| formula | space group | case | method | remark | ΔE_sub [eV] |
|---|---|---|---|---|---|
| Ga4ZnIr3Ca2 | P-4m2 | cadmium dopant on a gallium site (Cd_Ga) (site 2 of 3), 1 of 16 replaced | DFT-HSE06 | - | 1.4 |
| Sc5CCl8 | C2/m | nitrogen dopant on a chlorine site (N_Cl) (site 2 of 4), 1 of 16 replaced | DFT (LDA) | doubtful: it includes the strain energy of another functional's geometry | 1.5 |
| GeS2 | Fdd2 | Co substituting for Ge (site 1 of 2), 1 in 12 | MACE-MPA-0 (machine-learned potential) | doubtful: it relaxed to a cell whose proportions differ from the given one's by over 8% | 1.8 |
| AlIn5P6 | C2 | germanium dopant on a phosphorus site (Ge_P) (site 3 of 3), 1 of 18 replaced | DFT-r2SCAN | - | 1.9 |
| Sc2Sn3Bi | I41/amd | Sb substituting for Sn (next to 2 Bi, 6 Sc and 4 Sn), 1 in 12 | DFT (LDA) | doubtful: it includes the strain energy of another functional's geometry | -0.2 |
| CuSc6Te2 | P-62m | iodine dopant on a tellurium site (I_Te), 1 of 6 replaced | DFT-r2SCAN | - | 1.3 |
| Pd5Ir | P-6m2 | platinum dopant on a palladium site (Pt_Pd) (site 2 of 3), 1 of 45 replaced | DFT-PBEsol | - | -0.1 |
| CoTiGe | P31m | molybdenum dopant on a germanium site (Mo_Ge) (next to 3 Co and 6 Ti), 1 of 9 replaced | MACE-MPA-0 (machine-learned potential) | doubtful | 2.7 |
| T′-phase CuLa2O4 | - | magnesium dopant on a copper site (Mg_Cu), 1 of 5 replaced | DFT-PBEsol | - | -3.4 |
| SnCu3 | P63/mmc | gallium dopant on a copper site (Ga_Cu), 1 of 18 replaced | DFT-HSE06 | doubtful | 0.4 |
| Mn | I-43m | Cu substituting for Mn (site 1 of 4), 1 in 29 | DFT-PBEsol | doubtful | 0.5 |
| B2 PdAl | Pm-3m | Bi substituting for Pd, 1 in 16 | rev-vdW-DF2 | doubtful: it includes the strain energy of another functional's geometry | 4.5 |
| A15 IrMo3 | - | hafnium dopant on an iridium site (Hf_Ir), 1 of 8 replaced | DFT-PBEsol | - | 0.6 |
| Zn4PdCa2Si3 | P-4m2 | gold dopant on a zinc site (Au_Zn) (site 3 of 3), 1 of 12 replaced | DFT-r2SCAN | - | -0.3 |
| RbKMg2H6 | P4/mmm | Cs substituting for K, 1 in 4 | DFT-HSE06 | doubtful: it includes the strain energy of another functional's geometry | 0.5 |
| Nb2BGe | P63/mmc | Ga substituting for Ge, 1 in 8 | SCAN | doubtful: it includes the strain energy of another functional's geometry | 0.3 |
| δ-WN | P-6m2 | Zr substituting for W, 1 in 18 | PET-MAD-S 1.6 (machine-learned potential) | - | -3.4 |
| Ga4Pd2PtBa | R-3m | aluminum dopant on a gallium site (Al_Ga) (13-fold site), 1 of 16 replaced | PET-MAD-S 1.6 (machine-learned potential) | - | -0.7 |
| Zr6C2NSe3 | C2/m | iodine dopant on a selenium site (I_Se) (site 1 of 2), 1 of 9 replaced | DFT-HSE06 | - | 2.7 |
| Hf4C3O | Cmmm | B substituting for C (site 1 of 2), 1 in 12 | DFT-r2SCAN | - | 1.1 |
| GaZnAu2Sr | I-4m2 | indium dopant on a gallium site (In_Ga), 1 of 5 replaced | PET-OMat-S (machine-learned potential) | - | 0.1 |
| SbS | P-3m1 | bismuth dopant on an antimony site (Bi_Sb) (site 2 of 3), 1 of 18 replaced | DFT (LDA) | doubtful: it includes the strain energy of another functional's geometry | 0.0 |
| Y4In2O | P21/m | C substituting for O, 1 in 4 | DFT-r2SCAN | - | 6.3 |
| PbSnSe2 | R-3m | Br substituting for Se (next to 6 Pb), 1 in 16 | SevenNet-l3i5 (machine-learned potential) | - | -0.1 |